First-principles data

Zr2Fe12P7 (P-6, #174)
functional: DFT (r2SCAN)
remark: the magnetic order is undecided
largest atomic moment: 2.36 μB
magnetisation: 0.00 T
size of the spin polarisation at Fermi level: 0.00 %
lead of parallel spins over the best other order: -64 meV per magnetic atom

Ca4NF5 (P2/m, #10)
functional: r2SCAN+rVV10
bulk modulus: 85 GPa

K3BiAs6Se12 (P-3, #147)
functional: DFT (r2SCAN)
electronic permittivity by r2SCAN: 7.52

Ti4Pb (I4/m, #87)
functional: DFT (r2SCAN)
density: 7.18 g/cm³
energy above competing phases: -11 meV/atom
cohesive energy: 4.43 eV/atom
states at Fermi level: 0.26 per eV per atom

Ca2Pd2Sb(151) slab (Fdd2, #43)
functional: DFT (r2SCAN)
surface energy: 0.81 J/m2

NaGaTe2(110) slab (I4/mcm, #140)
functional: band alignment in G0W0 (on r2SCAN's bands)
remark: about 0.6 eV less on a face of like energy
limiting margin for splitting neutral water by G0W0 at the most stable face: -0.51 eV

SbTe (P-3m1), metal: Li, role: anode
functional: r2SCAN+rVV10
mean voltage with Li down to 0.05 V: 1.25 V
capacity for Li down to 0.05 V: 537 mAh/g
change of volume with Li down to 0.05 V: 126 %

Hf3Sb (I-4, #82)
functional: r2SCAN+rVV10
magnetic moment: 0.00 μB/atom

Mg2IrGa3 (P63/mmc)
functional: DFT (r2SCAN)
magnetic moment: 0.00 μB/atom

Cu2InGaO4(10-10) slab (P-3m1, #164)
functional: DFT (r2SCAN)
remark: on (10−10), with the saddle 0.36 eV below the gas
barrier to splitting gaseous NH3 in r2SCAN: 0.00 eV

CaGdO2 (R-3m)
functional: DFT (r2SCAN)
bulk modulus: 135 GPa

Y2ZnGe3 (Pnma, #62)
functional: DFT (r2SCAN)
magnetic moment: 0.00 μB/atom